Task: estimate the r²SCAN result for Zr2TiO6 [No. 60].
Answer: calculated least direct gap 3.92 eV

Task: estimate the r2SCAN+U result for NiGaO3 [No. 146].
Answer: calculated least direct gap 0.59 eV

Q: What does r2SCAN+rVV10 give for LiBaBi [No. 194]?
A: The calculated least direct gap is 1.03 eV.

Q: What does r2SCAN+U give for CaNiScO4 [P21/c]?
A: The calculated least direct gap is 0.86 eV.

When LiInTe2 (tetragonal, I-42d) is measured, the band gap is 1.5 eV (direct).
Q: What does HSE give for LiInTe2 [P-4m2]?
A: The calculated least direct gap is 1.69 eV.

Q: What does r²SCAN give for ordered Sn0.5Ge0.25Si0.25 [No. 8]?
A: The calculated least direct gap is 0.26 eV.

Task: estimate the HSE result for Tl2GeS3 [No. 36].
Answer: calculated least direct gap 2.06 eV

Q: What does HSE give for NaSrAs [No. 129]?
A: The calculated least direct gap is 1.47 eV.